First-principles data

Formula  Symmetry  Case  Functional  Remark  Result  observed
hexagonal TaWIr6  P-6m2  (0001) biaxial strain, ε = -1%  SevenNet-0 (machine-learned potential)  -  strain energy per atom 3.887 meV atom⁻¹; mean in-plane stress σ∥ (positive = tensile) -4.212 GPa  -
rhombohedral Ti2CoNiSi2  R3m  -  optB88-vdW  doubtful: the average over energy may be far from the value at the Fermi level itself, and can even change the other way  N(E) within ~0.2 eV of EF 0.692 states/eV per atom  -
tetragonal K5AgO2Te  P4/mmm  -  evGW0@r²SCAN  -  computed bandgap energy 3.02 eV  -
tetragonal ScNbCu4Ga2  P4/mmm  -  DFT-PBEsol  -  computed bandgap energy 0.00 eV  -
α-SnSe  Pnma  sheared by +1.2% between the [100] and [010] axes  r²SCAN+rVV10  -  energy at which optical absorption first reaches 10 per micrometre 1.561 eV; optical reflectivity at a wavelength of 589 nm 47.66 %; index of refraction at 589 nm 4.821; k (589 nm) 1.721; index of refraction at 193 nm 0.975; k (193 nm) 2.261  unstrained SnSe (orthorhombic distorted rock salt, Pnma): refractive index 3.9 (300 K)
TaWS4  P-6m2  -  rev-vdW-DF2  -  cell volume per atom 18.6 Å3/atom  -
monoclinic La3Al15Zr5O37  Cc  -  HISS  doubtful: the cells may differ in a second way, such as a distortion that only some of them made, so their differences needn't come from the stated change  computed minimum vertical band gap 6.295 eV  -
triclinic C11H6ClO3P  P-1  under an applied pressure of 3 GPa  rVV10  without LO-TO splitting  maximum zone-center phonon frequency (no LO-TO splitting) 3212 cm-1  -
rhombohedral Ga2Se2S  R3m  -  vdW-DF-cx  doubtful: the cells may differ in a second way, such as a distortion that only some of them made, so their differences needn't come from the stated change  bulk modulus B 43 GPa  -
triclinic CH8N4O4Te  P-1  (100) biaxial strain, ε = -1%  r²SCAN+D3(BJ)  -  cell volume per atom 9.1 Å3/atom  -
tetragonal Pb2CaNP  P4/mmm  -  RPA@r²SCAN  -  formation energy per atom 0.07 eV atom⁻¹  -
monoclinic Sc6SnGeS4  C2/m  +1% [010] uniaxial strain  DFT-PBEsol  -  cell volume per atom 18.6 Å3/atom  -
CdZrF6  R-3  -  DFT-r2SCAN  -  cell volume per atom 17.0 Å3/atom  -
triclinic C12H10Br2CdN2O4  P-1  -  HSE06+D3  -  cell volume per atom 11.8 Å3/atom  -
2H-WTe2  P63/mmc  -  DFT-HSE06  -  50th-percentile optical transition energy 4.123 eV  -
Ca2MgTl4Al2  P-1  P-1 order with 33% unlike pairs  DFT-PBEsol  -  density 7.266 g cm⁻³; average nearest-neighbour interatomic distance 2.925 angstrom; lattice parameter a 6.117 angstrom; lattice parameter b 8.522 angstrom; c 9.288 angstrom  -